Simulation summary

Tb3Se2 [R-3m, No. 166] | r2SCAN+rVV10 (remark: 4f moments left out) | net magnetization 0.2 μ_B/atom
ThPd [Pnma, No. 62] | DFT-r2SCAN | net magnetization 0.0 μ_B/atom
Hf6CN [P-31c, No. 163] | DFT-r2SCAN | net magnetization 0.0 μ_B/atom
CsK2Ho(PO4)2 [P-3m1] | r2SCAN+rVV10 (remark: 4f moments left out) | net magnetization 0.0 μ_B/atom
Ce4Pd3Sb8 [P-4m2, No. 115] | DFT-r2SCAN | net magnetization 0.0 μ_B/atom
W24Mo7Sn [Fm-3m] | DFT-PBEsol | net magnetization 0.0 μ_B/atom
Tl2S3 [P61, No. 169] | DFT-r2SCAN | net magnetization 0.0 μ_B/atom
TiSn7O16 [C2, No. 5] | r2SCANh | net magnetization 0.0 μ_B/atom
double perovskite Ca2AlNbO6 | r2SCAN+rVV10 | net magnetization 0.0 μ_B/atom
Ba2SiTe4 [P21/m, No. 11] | r2SCAN+rVV10 | net magnetization 0.0 μ_B/atom
NiAs-type PtSb [P63/mmc, No. 194] | DFT-PBEsol | net magnetization 0.0 μ_B/atom
Cu8Ti15WO40 [P1, No. 1] | DFT-r2SCAN (remark: the magnetic order is undecided) | net magnetization 0.1 μ_B/atom
BiGeTe3 [P-31m, No. 162] | r2SCANh | net magnetization 0.0 μ_B/atom
CeAsS [Pnma] | DFT-r2SCAN (remark: the magnetic order is undecided) | net magnetization 0.0 μ_B/atom
CsTmSiS4 [P212121] | DFT-HSE06 (remark: 4f moments left out) | net magnetization 0.0 μ_B/atom
CeB4 [P4/mbm, No. 127] | DFT-r2SCAN | net magnetization 0.1 μ_B/atom
BaMn(PO4)F2 [P21/c, No. 14] | r2SCAN+U | net magnetization 0.0 μ_B/atom
Sr7PbTa16O48 [Cm, No. 8] | r2SCANh | net magnetization 0.0 μ_B/atom
La3Te4 [I-43d] | DFT-r2SCAN | net magnetization 0.0 μ_B/atom
InAl31Si16Te16 [P2] | HSEsol | net magnetization 0.0 μ_B/atom
LuTc2 Laves phase | r2SCAN+rVV10 | net magnetization 0.0 μ_B/atom
CaBe2P2 [P-3m1, No. 164] | DFT-r2SCAN | net magnetization 0.0 μ_B/atom
ErFeIr [Imma, No. 74] | DFT-r2SCAN (remark: 4f moments left out) | net magnetization 0.9 μ_B/atom
Hf20Ag3PbSn12 [P-31m] | DFT-r2SCAN | net magnetization 0.0 μ_B/atom